Relaxed structures from a DFT study of these cases:
- the reaction Hf(OiPr)* + Cl* + iPrOH(g) → Hf(OiPr)2* + HCl(g) at a top Hf atom (originally bonded to 4 O and 3 Cl) on chlorinated monoclinic HfO2(-111), with 9.2 Cl per nm²
- the reaction Hf(OiPr)2* + 2 Cl* → Hf vacancy + HfCl2(OiPr)2(g) at a top Hf atom (originally bonded to 4 O and 3 Cl) on chlorinated monoclinic HfO2(-111), with 9.2 Cl per nm²
- the reaction Hf* + 4 Cl* → Hf vacancy + HfCl4(g) at a top Hf atom (originally bonded to 4 O and 3 Cl) on chlorinated monoclinic HfO2(-111), with 9.2 Cl per nm²
- the reaction Hf* + 4 Cl* + 2 iPrOH(g) → Hf vacancy + HfCl2(OiPr)2(g) + 2 HCl(g) at a top Hf atom (originally bonded to 4 O and 3 Cl) on chlorinated monoclinic HfO2(-111), with 9.2 Cl per nm²
- a top Hf atom (originally bonded to 4 O and 3 Cl) carrying 1 OiPr (the surface has 1 Cl fewer) on chlorinated monoclinic HfO2(-111), with 9.2 Cl per nm²
- a top Hf atom (originally bonded to 4 O and 3 Cl) carrying 2 OiPr (the surface has 2 Cl fewer) on chlorinated monoclinic HfO2(-111), with 9.2 Cl per nm²

They can include metastable forms and reference structures, such as a clean host or a free molecule. Learned potentials proposed many of the starting structures, and made any amorphous part.

A slab (C6Cl22H14Hf36O62), relaxed in r2SCAN+rVV10 with the first 42 atoms held:
140
Lattice="11.8704 0 0 -4.9449 11.0328 0 0 0 30" pbc="T T F"
Cl 4.511 2.11 6
Cl -1.092 5.788 6.001
Cl 5.171 9.465 6
Cl -0.351 2.509 6.469
Cl 5.913 6.187 6.468
Cl 0.31 9.863 6.469
Cl 7.944 3.608 6.684
Cl 2.34 7.286 6.684
Cl -3.265 10.963 6.684
Cl 7.888 0.628 6.99
Cl 2.283 4.305 6.99
Cl -3.322 7.982 6.99
O 10.39 0.469 8.192
Hf 9.594 2.335 8.177
O 4.785 4.146 8.191
Hf 3.989 6.012 8.177
O -0.821 7.824 8.192
Hf -1.616 9.69 8.177
Hf 3.752 2.41 8.281
Hf -1.853 6.087 8.281
Hf 4.413 9.765 8.281
O 4.139 0.48 8.472
O -1.466 4.158 8.473
O 4.799 7.835 8.473
Hf 6.124 0.074 8.667
Hf 0.519 3.752 8.666
Hf 6.784 7.429 8.666
O 1.78 2.051 8.759
O 8.045 5.729 8.76
O 2.44 9.406 8.759
Hf 0.452 0.42 8.874
Hf 6.717 4.098 8.874
Hf 1.112 7.775 8.874
O 5.896 2.092 9.122
O 0.29 5.77 9.121
O 6.556 9.447 9.121
O -0.585 2.196 9.509
O 5.681 5.873 9.509
O 0.076 9.551 9.509
O 8.383 2.891 9.671
O 2.777 6.569 9.671
O -2.828 10.246 9.671
O 3.759 2.918 10.39
O -1.841 6.593 10.393
O 4.419 10.285 10.387
O 6.628 0.194 10.749
O 1.017 3.869 10.747
O 7.288 7.544 10.742
O 0.226 0.288 10.984
O 6.498 3.967 10.986
O 0.885 7.642 10.987
Hf 5.439 2.033 11.272
Hf -0.149 5.703 11.289
Hf 6.096 9.381 11.276
O -1.418 4.088 11.447
O 4.851 7.765 11.432
O 4.198 0.406 11.452
Hf -0.28 2.311 11.617
Hf 5.987 6.002 11.632
Hf 0.388 9.664 11.627
Hf 8.522 3.493 11.679
Hf 2.921 7.15 11.677
Hf -2.678 10.833 11.657
O 9.663 1.696 11.832
O 4.071 5.364 11.82
O -1.536 9.035 11.84
Hf 8.425 0.061 11.978
Hf 2.811 3.758 11.98
Hf -2.79 7.4 11.974
O 1.761 1.818 12.285
O 7.994 5.509 12.323
O 2.42 9.172 12.294
O 7.232 1.914 12.533
O 1.644 5.594 12.517
O -3.973 9.263 12.495
O 4.515 2.856 12.877
O -1.117 6.485 12.895
O 5.145 10.179 12.882
O -0.113 2.92 13.618
O 6.114 6.618 13.647
O 0.545 10.247 13.645
O 3.278 7.265 13.749
O -2.352 10.928 13.734
O 8.823 3.616 13.768
O 2.389 3.687 14.123
O -3.227 7.373 14.139
O 3.035 11.02 14.158
Hf 1.548 1.685 14.394
Hf 2.242 9.002 14.415
O 0.212 0.073 14.462
Hf 7.735 5.415 14.483
O 0.879 7.41 14.508
Hf -3.471 9.39 14.528
Hf 7.742 2.017 14.571
O 6.486 3.733 14.597
Hf 2.2 5.719 14.639
O 9.727 1.62 14.744
O 4.197 5.264 14.783
O -1.493 8.965 14.84
Hf 4.498 3.335 14.931
Hf -1.102 7.031 14.956
Hf 5.162 10.718 14.959
O 3.473 1.596 15.07
Hf -1.377 3.464 15.084
Hf -0.683 10.778 15.13
O -2.22 5.333 15.21
Hf 4.936 7.083 15.24
O 4.127 8.973 15.204
Cl 0.347 5.112 16.167
O 6.582 6.068 16.211
Cl 6.667 8.877 16.209
Cl 5.963 1.477 16.286
O 3.009 6.835 16.317
Cl 0.286 2.162 16.568
Cl 1.025 9.525 16.601
Cl 8.676 3.145 16.828
Cl -2.612 10.626 16.817
Cl 3.454 3.614 17.161
Cl 9.503 0.082 17.288
Cl -1.585 7.371 17.345
H 8.175 5.562 17.409
H 6.226 3.852 17.575
C 7.133 5.828 17.583
H 4.547 8.494 17.734
C 3.169 6.793 17.781
H 3.915 6.014 17.966
C 6.404 4.683 18.247
H 1.065 7.043 18.214
H 7.794 7.82 18.211
H 2.924 8.899 18.221
C 3.682 8.123 18.282
H 1.646 5.367 18.385
C 1.903 6.414 18.516
C 7.118 7.026 18.511
H 5.446 5.002 18.654
H 6.114 7.42 18.659
H 7.017 4.315 19.073
H 3.981 8.02 19.327
H 7.469 6.66 19.478
H 2.075 6.578 19.582

A slab (C6Cl22H14Hf36O62), relaxed in r2SCAN+rVV10 with the first 42 atoms held:
140
Lattice="11.8704 0 0 -4.9449 11.0328 0 0 0 30" pbc="T T F"
Cl 4.511 2.11 6
Cl -1.092 5.788 6.001
Cl 5.171 9.465 6
Cl -0.351 2.509 6.469
Cl 5.913 6.187 6.468
Cl 0.31 9.863 6.469
Cl 7.944 3.608 6.684
Cl 2.34 7.286 6.684
Cl -3.265 10.963 6.684
Cl 7.888 0.628 6.99
Cl 2.283 4.305 6.99
Cl -3.322 7.982 6.99
O 10.39 0.469 8.192
Hf 9.594 2.335 8.177
O 4.785 4.146 8.191
Hf 3.989 6.012 8.177
O -0.821 7.824 8.192
Hf -1.616 9.69 8.177
Hf 3.752 2.41 8.281
Hf -1.853 6.087 8.281
Hf 4.413 9.765 8.281
O 4.139 0.48 8.472
O -1.466 4.158 8.473
O 4.799 7.835 8.473
Hf 6.124 0.074 8.667
Hf 0.519 3.752 8.666
Hf 6.784 7.429 8.666
O 1.78 2.051 8.759
O 8.045 5.729 8.76
O 2.44 9.406 8.759
Hf 0.452 0.42 8.874
Hf 6.717 4.098 8.874
Hf 1.112 7.775 8.874
O 5.896 2.092 9.122
O 0.29 5.77 9.121
O 6.556 9.447 9.121
O -0.585 2.196 9.509
O 5.681 5.873 9.509
O 0.076 9.551 9.509
O 8.383 2.891 9.671
O 2.777 6.569 9.671
O -2.828 10.246 9.671
O 3.771 2.909 10.377
O -1.849 6.6 10.391
O 4.422 10.28 10.383
O 6.63 0.198 10.749
O 1.012 3.858 10.735
O 7.284 7.546 10.754
O 0.227 0.286 10.984
O 6.498 3.972 10.993
O 0.889 7.647 10.985
Hf 5.454 2.035 11.286
Hf -0.18 5.707 11.265
Hf 6.105 9.386 11.275
O 4.197 0.412 11.453
O -1.419 4.09 11.455
O 4.863 7.764 11.458
Hf -0.276 2.312 11.616
Hf 0.387 9.666 11.617
Hf 8.517 3.501 11.686
Hf 5.993 5.999 11.684
Hf 2.943 7.167 11.661
Hf -2.675 10.825 11.66
O 9.666 1.704 11.825
O -1.535 9.037 11.835
Hf 2.834 3.722 11.944
O 4.055 5.367 11.853
Hf 8.434 0.075 11.969
Hf -2.792 7.401 11.991
O 1.763 1.807 12.281
O 8.019 5.515 12.31
O 2.429 9.176 12.271
O 7.233 1.921 12.538
O 1.623 5.579 12.453
O -3.973 9.256 12.506
O 4.531 2.883 12.876
O -1.088 6.507 12.901
O 5.144 10.19 12.873
O -0.1 2.928 13.622
O 0.535 10.233 13.634
O 6.07 6.468 13.71
O -2.352 10.915 13.74
O 8.798 3.618 13.783
O 3.225 7.234 13.763
O 2.406 3.673 14.081
O -3.23 7.371 14.148
O 3.028 11.024 14.137
O 0.209 0.073 14.448
Hf 1.548 1.667 14.392
Hf 2.086 5.694 14.43
Hf 2.252 9.027 14.375
Hf 7.721 5.407 14.499
Hf -3.477 9.387 14.545
Hf 7.724 2.02 14.586
O 6.436 3.738 14.647
O 0.889 7.406 14.586
O 9.719 1.617 14.728
O -1.498 8.964 14.871
O 3.497 1.607 15.014
Hf 4.44 3.388 15
Hf -1.109 7.03 14.999
Hf 5.146 10.704 14.954
Hf -1.374 3.451 15.094
Hf -0.671 10.781 15.133
O -2.18 5.322 15.215
O 3.945 5.331 15.156
O 4.11 8.949 15.164
Hf 4.938 7.07 15.501
Cl 0.454 5.095 16.191
O 6.746 6.11 16.227
Cl 5.961 1.451 16.288
Cl 6.671 8.946 16.257
Cl 0.266 2.136 16.569
Cl 1.102 9.517 16.587
Cl 8.676 3.142 16.828
Cl -2.586 10.665 16.819
Cl 9.381 0.056 17.243
O 4.114 7.124 17.226
Cl 3.531 3.383 17.292
Cl -1.483 7.362 17.382
H 8.249 5.537 17.502
H 6.327 3.873 17.562
C 7.212 5.848 17.622
H 1.541 7.126 18.044
C 6.385 4.737 18.215
H 2.233 5.49 18.243
H 7.915 7.82 18.235
H 5.37 5.066 18.417
C 7.199 7.059 18.53
C 2.236 6.511 18.62
C 3.632 7.093 18.572
H 6.207 7.494 18.621
H 2.987 9.149 18.699
H 4.302 6.43 19.131
H 4.677 8.915 19.128
H 6.84 4.408 19.152
C 3.684 8.474 19.195
H 7.5 6.706 19.519
H 1.881 6.493 19.652
H 3.408 8.399 20.248

A slab (C6Cl22H14Hf36O62), relaxed in r2SCAN+rVV10 with the first 42 atoms held:
140
Lattice="11.8704 0 0 -4.9449 11.0328 0 0 0 30" pbc="T T F"
Cl 4.511 2.11 6
Cl -1.092 5.788 6.001
Cl 5.171 9.465 6
Cl -0.351 2.509 6.469
Cl 5.913 6.187 6.468
Cl 0.31 9.863 6.469
Cl 7.944 3.608 6.684
Cl 2.34 7.286 6.684
Cl -3.265 10.963 6.684
Cl 7.888 0.628 6.99
Cl 2.283 4.305 6.99
Cl -3.322 7.982 6.99
O 10.39 0.469 8.192
Hf 9.594 2.335 8.177
O 4.785 4.146 8.191
Hf 3.989 6.012 8.177
O -0.821 7.824 8.192
Hf -1.616 9.69 8.177
Hf 3.752 2.41 8.281
Hf -1.853 6.087 8.281
Hf 4.413 9.765 8.281
O 4.139 0.48 8.472
O -1.466 4.158 8.473
O 4.799 7.835 8.473
Hf 6.124 0.074 8.667
Hf 0.519 3.752 8.666
Hf 6.784 7.429 8.666
O 1.78 2.051 8.759
O 8.045 5.729 8.76
O 2.44 9.406 8.759
Hf 0.452 0.42 8.874
Hf 6.717 4.098 8.874
Hf 1.112 7.775 8.874
O 5.896 2.092 9.122
O 0.29 5.77 9.121
O 6.556 9.447 9.121
O -0.585 2.196 9.509
O 5.681 5.873 9.509
O 0.076 9.551 9.509
O 8.383 2.891 9.671
O 2.777 6.569 9.671
O -2.828 10.246 9.671
O 3.756 2.913 10.379
O -1.841 6.59 10.403
O 4.422 10.288 10.387
O 6.625 0.197 10.746
O 1.016 3.868 10.748
O 7.29 7.541 10.744
O 0.223 0.283 10.987
O 6.502 3.972 10.985
O 0.885 7.642 10.985
Hf 5.44 2.034 11.26
Hf -0.15 5.706 11.292
Hf 6.095 9.377 11.282
O 4.854 7.763 11.435
O 4.192 0.407 11.455
O -1.414 4.09 11.455
Hf -0.278 2.31 11.621
Hf 5.993 6.001 11.647
Hf 0.381 9.663 11.613
Hf 8.522 3.502 11.683
Hf 2.926 7.147 11.671
Hf -2.683 10.825 11.662
O 9.667 1.699 11.842
O 4.068 5.366 11.807
O -1.54 9.031 11.838
Hf 8.428 0.07 11.97
Hf 2.81 3.757 11.969
Hf -2.789 7.391 11.991
O 1.754 1.808 12.292
O 8.007 5.51 12.331
O 2.419 9.177 12.272
O 7.238 1.921 12.524
O 1.644 5.602 12.519
O -3.985 9.244 12.505
O 4.517 2.871 12.845
O -1.089 6.501 12.913
O 5.13 10.167 12.895
O -0.125 2.903 13.631
O 0.529 10.224 13.629
O 6.123 6.614 13.658
O 3.28 7.274 13.748
O -2.388 10.891 13.734
O 8.842 3.635 13.78
O 7.976 0.001 14.146
O 2.376 3.669 14.095
O -3.228 7.364 14.166
Hf 1.54 1.67 14.401
Hf 2.246 9.024 14.375
O 0.185 0.053 14.482
O 6.482 3.743 14.523
Hf 7.741 5.414 14.517
Hf -3.499 9.377 14.54
Hf 7.732 2.037 14.566
Hf 2.206 5.697 14.628
O 0.921 7.415 14.593
O 4.186 5.252 14.724
O 9.707 1.628 14.785
O 3.511 1.567 14.94
Hf 4.504 3.327 14.888
O -1.513 8.958 14.877
Hf -1.071 7.036 14.99
Hf 5.135 10.718 14.98
Hf -1.377 3.468 15.1
Hf -0.679 10.767 15.122
O -2.2 5.361 15.266
Hf 4.9 7.065 15.252
O 4.088 8.968 15.257
Cl 0.39 5.052 16.165
O 6.529 5.993 16.187
Cl 5.936 1.569 16.285
Cl 6.648 8.86 16.271
O 3.147 6.591 16.428
Cl 0.228 2.121 16.579
Cl 1.148 9.686 16.559
Cl 8.583 3.246 16.807
Cl -2.612 10.671 16.809
Cl 3.331 3.441 17.055
Cl 9.474 0.121 17.304
H 1.562 7.428 17.434
Cl -1.082 7.483 17.398
H 3.677 8.901 17.613
C 6.553 6.132 17.664
C 2.545 7.041 17.698
H 8.279 7.434 17.727
H 8.641 5.722 17.928
H 5.867 6.965 17.874
H 5.01 4.67 18.036
H 6.654 4.046 18.22
C 7.92 6.505 18.155
C 3.382 8.134 18.321
C 6.013 4.913 18.364
H 1.727 5.116 18.367
C 2.35 5.932 18.714
H 4.273 7.717 18.798
H 3.302 5.521 19.049
H 2.806 8.63 19.105
H 7.89 6.631 19.239
H 5.978 5.127 19.435
H 1.855 6.388 19.574

A slab (C6Cl22H14Hf36O62), relaxed in r2SCAN+rVV10 with the first 42 atoms held:
140
Lattice="11.8704 0 0 -4.9449 11.0328 0 0 0 30" pbc="T T F"
Cl 4.511 2.11 6
Cl -1.092 5.788 6.001
Cl 5.171 9.465 6
Cl -0.351 2.509 6.469
Cl 5.913 6.187 6.468
Cl 0.31 9.863 6.469
Cl 7.944 3.608 6.684
Cl 2.34 7.286 6.684
Cl -3.265 10.963 6.684
Cl 7.888 0.628 6.99
Cl 2.283 4.305 6.99
Cl -3.322 7.982 6.99
O 10.39 0.469 8.192
Hf 9.594 2.335 8.177
O 4.785 4.146 8.191
Hf 3.989 6.012 8.177
O -0.821 7.824 8.192
Hf -1.616 9.69 8.177
Hf 3.752 2.41 8.281
Hf -1.853 6.087 8.281
Hf 4.413 9.765 8.281
O 4.139 0.48 8.472
O -1.466 4.158 8.473
O 4.799 7.835 8.473
Hf 6.124 0.074 8.667
Hf 0.519 3.752 8.666
Hf 6.784 7.429 8.666
O 1.78 2.051 8.759
O 8.045 5.729 8.76
O 2.44 9.406 8.759
Hf 0.452 0.42 8.874
Hf 6.717 4.098 8.874
Hf 1.112 7.775 8.874
O 5.896 2.092 9.122
O 0.29 5.77 9.121
O 6.556 9.447 9.121
O -0.585 2.196 9.509
O 5.681 5.873 9.509
O 0.076 9.551 9.509
O 8.383 2.891 9.671
O 2.777 6.569 9.671
O -2.828 10.246 9.671
O 3.769 2.908 10.374
O -1.849 6.599 10.392
O 4.421 10.281 10.384
O 6.63 0.195 10.749
O 1.012 3.86 10.736
O 7.283 7.544 10.753
O 0.226 0.285 10.985
O 6.5 3.973 10.992
O 0.891 7.646 10.984
Hf 5.455 2.035 11.28
Hf -0.18 5.709 11.268
Hf 6.104 9.383 11.275
O 4.197 0.413 11.456
O -1.418 4.09 11.453
O 4.862 7.764 11.46
Hf -0.276 2.312 11.616
Hf 0.387 9.664 11.614
Hf 8.518 3.504 11.687
Hf 5.993 5.999 11.687
Hf 2.943 7.164 11.663
Hf -2.676 10.824 11.659
O 9.667 1.704 11.83
O 4.053 5.369 11.849
O -1.535 9.036 11.831
Hf 2.831 3.724 11.941
Hf 8.436 0.074 11.969
Hf -2.792 7.399 11.992
O 1.762 1.807 12.281
O 8.018 5.515 12.315
O 2.433 9.172 12.275
O 7.234 1.922 12.534
O 1.624 5.583 12.46
O -3.978 9.251 12.506
O 4.537 2.897 12.863
O -1.089 6.51 12.902
O 5.143 10.186 12.874
O -0.1 2.934 13.624
O 0.54 10.231 13.627
O 6.068 6.469 13.711
O -2.365 10.902 13.732
O 8.804 3.623 13.782
O 3.238 7.236 13.78
O 2.399 3.669 14.076
O 3.032 11.028 14.142
O -3.232 7.365 14.151
Hf 1.553 1.665 14.392
Hf 2.093 5.688 14.441
Hf 2.253 9.028 14.375
O 0.203 0.075 14.453
Hf 7.722 5.413 14.509
Hf -3.485 9.382 14.545
Hf 7.728 2.028 14.579
O 6.445 3.738 14.635
O 0.892 7.407 14.568
O 9.72 1.624 14.736
O 3.522 1.594 14.948
O -1.503 8.963 14.86
Hf 4.454 3.377 14.973
Hf -1.102 7.034 15.002
Hf 5.148 10.709 14.957
Hf -1.366 3.454 15.099
O 3.963 5.309 15.125
Hf -0.672 10.775 15.117
O -2.159 5.321 15.21
O 4.1 8.965 15.194
Hf 4.911 7.067 15.506
O 6.711 6.101 16.235
Cl 5.969 1.441 16.278
Cl 0.498 5.157 16.261
Cl 6.666 8.924 16.252
Cl 0.279 2.175 16.565
Cl 1.066 9.506 16.581
Cl 8.659 3.166 16.821
Cl -2.604 10.696 16.792
Cl 3.482 3.297 17.231
O 3.934 7.069 17.159
Cl 9.508 0.109 17.271
Cl -1.576 7.378 17.372
H 6.286 3.851 17.539
H 8.18 5.548 17.563
C 7.133 5.838 17.645
H 2.023 7.194 17.851
C 6.293 4.716 18.194
H 5.268 5.044 18.335
C 3.035 7.213 18.276
H 7.77 7.818 18.309
H 3.162 9.377 18.276
C 7.051 7.044 18.558
H 6.044 7.459 18.592
H 3.043 5.108 18.814
C 3.256 8.544 18.962
H 6.694 4.394 19.157
C 3.154 6.083 19.279
H 4.251 8.583 19.41
H 7.297 6.689 19.562
H 4.111 6.128 19.802
H 2.519 8.661 19.76
H 2.365 6.204 20.023

A slab (C6Cl22H14Hf36O62), relaxed in r2SCAN+rVV10 with the first 42 atoms held:
140
Lattice="11.8704 0 0 -4.9449 11.0328 0 0 0 30" pbc="T T F"
Cl 4.511 2.11 6
Cl -1.092 5.788 6.001
Cl 5.171 9.465 6
Cl -0.351 2.509 6.469
Cl 5.913 6.187 6.468
Cl 0.31 9.863 6.469
Cl 7.944 3.608 6.684
Cl 2.34 7.286 6.684
Cl -3.265 10.963 6.684
Cl 7.888 0.628 6.99
Cl 2.283 4.305 6.99
Cl -3.322 7.982 6.99
O 10.39 0.469 8.192
Hf 9.594 2.335 8.177
O 4.785 4.146 8.191
Hf 3.989 6.012 8.177
O -0.821 7.824 8.192
Hf -1.616 9.69 8.177
Hf 3.752 2.41 8.281
Hf -1.853 6.087 8.281
Hf 4.413 9.765 8.281
O 4.139 0.48 8.472
O -1.466 4.158 8.473
O 4.799 7.835 8.473
Hf 6.124 0.074 8.667
Hf 0.519 3.752 8.666
Hf 6.784 7.429 8.666
O 1.78 2.051 8.759
O 8.045 5.729 8.76
O 2.44 9.406 8.759
Hf 0.452 0.42 8.874
Hf 6.717 4.098 8.874
Hf 1.112 7.775 8.874
O 5.896 2.092 9.122
O 0.29 5.77 9.121
O 6.556 9.447 9.121
O -0.585 2.196 9.509
O 5.681 5.873 9.509
O 0.076 9.551 9.509
O 8.383 2.891 9.671
O 2.777 6.569 9.671
O -2.828 10.246 9.671
O 3.755 2.927 10.388
O -1.868 6.601 10.382
O 4.446 10.272 10.405
O 6.629 0.198 10.74
O 1.015 3.849 10.743
O 7.27 7.544 10.753
O 0.252 0.302 11.008
O 6.493 3.962 10.966
O 0.873 7.643 10.996
Hf 5.446 2.02 11.253
Hf -0.183 5.702 11.279
Hf 6.108 9.375 11.296
O 4.192 0.412 11.453
O -1.413 4.074 11.472
Hf 5.955 5.967 11.547
O 4.86 7.755 11.476
Hf -0.255 2.316 11.644
Hf 0.388 9.664 11.627
Hf 8.534 3.446 11.671
Hf 2.897 7.168 11.724
Hf -2.677 10.843 11.692
O 9.687 1.673 11.831
O 4.046 5.373 11.785
O -1.555 9.055 11.824
Hf 8.41 0.068 11.974
Hf 2.824 3.765 12
Hf -2.777 7.44 11.981
O 7.948 5.503 12.314
O 2.431 9.203 12.257
O 1.78 1.861 12.379
O 7.261 1.93 12.494
O 1.569 5.57 12.479
O -3.974 9.277 12.543
O 4.527 2.846 12.835
O -1.171 6.494 12.883
O 5.161 10.142 12.942
O 0.477 10.152 13.609
O -0.147 2.766 13.683
O 8.938 3.585 13.767
O 3.041 7.263 13.766
O -2.369 10.968 13.788
Cl 5.657 6.443 14.077
O -3.259 7.321 14.13
O 3.067 11.012 14.087
O 2.729 3.972 14.21
Hf 7.873 5.305 14.367
Hf 2.169 9.034 14.402
Hf 1.444 1.626 14.487
O 6.555 3.787 14.525
Hf 7.654 1.984 14.631
Hf 1.837 5.79 14.587
Hf -3.45 9.351 14.636
O 0.192 0.039 14.661
O 0.754 7.569 14.665
Hf 4.611 3.163 14.893
Hf 5.091 10.638 14.949
O 9.714 1.541 15.028
O 0.026 5.1 15.018
Hf -1.158 6.945 15.034
O -1.512 8.951 14.951
O 5.747 1.422 15.078
Hf -0.672 10.911 15.123
Hf -1.355 3.536 15.18
O 3.287 1.705 15.343
O 9.469 5.303 15.513
O 3.798 9.13 15.638
Cl 6.655 8.519 16.112
Cl 1.03 9.92 16.636
Cl 0.434 2.561 16.678
Cl 8.327 3.035 16.874
Cl 2.64 6.479 16.885
Cl -2.659 10.577 16.864
Cl 4.787 4.094 17.077
Cl -1.045 7.14 17.44
Cl 5.045 10.884 17.631
Hf 4.014 8.585 17.666
H 6.787 6.237 18.164
O 5.284 7.549 18.582
H 7.782 8.446 18.765
C 6.404 6.795 19.03
O 2.726 8.965 18.974
H 0.064 9.196 19.374
C 7.472 7.745 19.54
H 5.133 5.191 19.71
H 1.136 6.933 19.691
H 8.351 7.181 19.855
H 0.93 10.663 19.876
C 5.941 5.815 20.091
C 0.728 9.621 20.129
C 2.018 8.826 20.202
H 6.767 5.168 20.389
H 7.089 8.31 20.393
H 2.723 6.804 20.48
C 1.779 7.352 20.468
H 5.587 6.358 20.97
H 2.664 9.245 20.984
H 0.219 9.592 21.094
H 1.287 7.218 21.434

A slab (C6Cl22H14Hf36O62), relaxed in r2SCAN+rVV10 with the first 42 atoms held:
140
Lattice="11.8704 0 0 -4.9449 11.0328 0 0 0 30" pbc="T T F"
Cl 4.511 2.11 6
Cl -1.092 5.788 6.001
Cl 5.171 9.465 6
Cl -0.351 2.509 6.469
Cl 5.913 6.187 6.468
Cl 0.31 9.863 6.469
Cl 7.944 3.608 6.684
Cl 2.34 7.286 6.684
Cl -3.265 10.963 6.684
Cl 7.888 0.628 6.99
Cl 2.283 4.305 6.99
Cl -3.322 7.982 6.99
O 10.39 0.469 8.192
Hf 9.594 2.335 8.177
O 4.785 4.146 8.191
Hf 3.989 6.012 8.177
O -0.821 7.824 8.192
Hf -1.616 9.69 8.177
Hf 3.752 2.41 8.281
Hf -1.853 6.087 8.281
Hf 4.413 9.765 8.281
O 4.139 0.48 8.472
O -1.466 4.158 8.473
O 4.799 7.835 8.473
Hf 6.124 0.074 8.667
Hf 0.519 3.752 8.666
Hf 6.784 7.429 8.666
O 1.78 2.051 8.759
O 8.045 5.729 8.76
O 2.44 9.406 8.759
Hf 0.452 0.42 8.874
Hf 6.717 4.098 8.874
Hf 1.112 7.775 8.874
O 5.896 2.092 9.122
O 0.29 5.77 9.121
O 6.556 9.447 9.121
O -0.585 2.196 9.509
O 5.681 5.873 9.509
O 0.076 9.551 9.509
O 8.383 2.891 9.671
O 2.777 6.569 9.671
O -2.828 10.246 9.671
O 3.757 2.929 10.383
O -1.871 6.602 10.381
O 4.448 10.279 10.413
O 6.63 0.199 10.741
O 1.013 3.845 10.738
O 7.272 7.545 10.759
O 0.253 0.303 11.008
O 6.496 3.963 10.968
O 0.875 7.646 10.995
Hf 5.449 2.018 11.254
Hf -0.184 5.703 11.274
Hf 6.1 9.382 11.317
O 4.188 0.413 11.448
O -1.413 4.076 11.477
O 4.86 7.756 11.47
Hf -0.255 2.316 11.638
Hf 5.961 5.97 11.551
Hf 0.39 9.667 11.617
Hf 8.532 3.448 11.675
Hf 2.901 7.165 11.713
Hf -2.678 10.841 11.689
O 9.688 1.68 11.838
O 4.056 5.37 11.792
O -1.556 9.058 11.821
Hf 8.424 0.07 11.99
Hf 2.827 3.764 11.993
Hf -2.779 7.444 11.982
O 7.952 5.503 12.327
O 2.439 9.206 12.251
O 1.775 1.862 12.379
O 7.264 1.926 12.5
O 1.571 5.562 12.465
O -3.976 9.282 12.556
O 4.515 2.83 12.83
O -1.167 6.502 12.875
O 5.169 10.161 12.962
O 0.486 10.165 13.594
O -0.163 2.747 13.685
O 3.041 7.246 13.74
O 8.938 3.58 13.776
O -2.385 10.966 13.79
Cl 5.684 6.507 14.08
O -3.257 7.327 14.134
O 3.084 11.028 14.119
O 2.726 3.968 14.202
Hf 7.868 5.311 14.381
Hf 2.177 9.025 14.372
Hf 1.445 1.627 14.479
O 6.531 3.802 14.468
Hf 7.647 1.997 14.635
Hf 1.847 5.789 14.576
Hf -3.451 9.35 14.648
O 0.188 0.04 14.734
O 0.767 7.573 14.65
Hf 4.606 3.17 14.892
O -1.505 8.957 14.931
O 0.032 5.103 14.989
Hf -1.146 6.954 15.019
Hf 5.079 10.654 15.032
O 5.748 1.436 15.084
O 9.702 1.563 15.148
Hf -0.663 10.917 15.107
Hf -1.349 3.554 15.169
O 3.286 1.703 15.326
O -2.38 5.321 15.495
O 3.841 9.035 15.544
Cl 6.728 8.51 16.228
Cl 1.074 9.932 16.598
Cl 0.502 2.633 16.666
Cl 8.231 3.166 16.848
Cl 2.709 6.472 16.847
Cl -2.561 10.563 16.885
Cl 4.783 4.052 17.088
O 4.802 10.561 17.252
Cl -0.977 7.133 17.418
Hf 4.083 8.631 17.564
H 10.237 1.453 17.702
C 10.068 0.537 18.267
H -4.658 11.025 18.31
H 7.964 0.868 18.655
O 2.773 8.954 18.847
C 11.329 0.14 18.999
Cl 5.502 7.384 18.977
C 8.899 0.754 19.204
H 0.092 9.271 19.241
H 1.091 6.962 19.484
H 6.232 10.25 19.565
H -0.263 0.928 19.702
H 9.071 1.67 19.771
H 1.01 10.694 19.78
H 3.853 10.962 19.91
C 0.774 9.653 20.003
C 2.03 8.807 20.061
H 2.657 6.755 20.301
C 1.734 7.336 20.282
H 2.686 9.174 20.861
H 0.266 9.615 20.968
H 1.218 7.202 21.234
